First-principles data

A fluorine–sulfur defect pair (F_O–S_O) in baddeleyite-type HfO₂ (charge -1, on the O site with 3 Hf at 2.04 to 2.14 Å, atom: F with 3 Hf at 2.12 to 2.36 Å, 5 O at 2.47 to 2.68 Å and 1 S at 2.65 Å, part of the defect) was studied in PBEsol ΔSCF on r²SCAN geometries (remark: such values missed their lab check, which had only other elements), where its F 1s core-level shift with respect to F_O in the +1 charge state equals -1.21 eV.